Simulation summary

Compound & Space group & Case & Method & Remark & Surface energy σ [J m-2] \\
\hline
(110)-oriented TaZn3 surface & Pm-3m & - & r²SCAN & - & 2.2 \\
Sc5Te4 & I4/m & (210) surface & r2SCAN+rVV10 & - & 0.6 \\
(11-26)-oriented LiTaTeO6 surface & R3 & - & r2SCAN+rVV10 & - & 1.6 \\
(010)-oriented Li2ZnSnS4 surface & Pc & - & r2SCAN+rVV10 & - & 0.5 \\
W2Mo3Si3 & Ibam & (121) surface & r²SCAN & - & 2.5 \\
(221)-oriented Fe13Co3 surface & Pm-3m & - & r²SCAN & - & 2.8 \\
(011)-oriented BiSc3Te2 surface & Cmcm & - & r2SCAN+rVV10 & - & 0.9 \\
(112)-oriented Fe13Ge2 surface & C2/m & - & r²SCAN & - & 2.2 \\
(105)-oriented GdNi2Ge2 surface & I4/mmm & - & r²SCAN & - & 1.4 \\
(010)-oriented K2CuF4 surface & Cmce & - & r2SCAN+U+rVV10 & - & 0.4 \\
Ag2VO2(AsO4) & P-1 & (01-1) facet & r²SCAN & perhaps lowered by a distortion & 0.3 \\
Ta3Sn & Pm-3n & (100) surface & r2SCAN+rVV10 & - & 2.6 \\
(100)-oriented Co6AlSi surface & P4/mmm & - & r²SCAN & - & 2.1 \\
(11-20)-oriented Hf2ZnAl3 surface & P6_3/mmc & - & r²SCAN & - & 1.8 \\
HfNb2C3 & P-3m1 & (10-12) surface & r²SCAN & - & 1.7 \\
(10-10)-oriented Pd2SnSb surface & P-6m2 & - & r²SCAN & - & 0.9 \\